First-principles data

At the HSE06+D3(BJ) level, tetragonal V$_2$Se in P4/nmm, #129 shows a frequency of the lowest Γ-point optical mode (negative values denote imaginary frequencies) of -72.44 cm⁻¹.
According to PBEsol, monoclinic CuPb$_2$As$_3$ in Cc, #9 (ε$_{biax}$ = +1.5% in the (010) plane) has a mean atomic volume of 27.5 Å^3/atom.
According to SG4, trigonal CaMg$_2$Sb$_2$ in P$\bar{3}$m1, #164 (+0.5% uniaxial deformation along [11$\bar{2}$0]) has a strain energy per atom of 0.136 meV/atom and a σ (uniaxial, tension positive) of 0.329 GPa.
At the r2SCAN level, tetragonal GaAl$_2$BN$_4$ in I$\bar{4}$2m, #121 (under an applied pressure of 9 GPa) shows a computed minimum vertical band gap of 3.682 eV.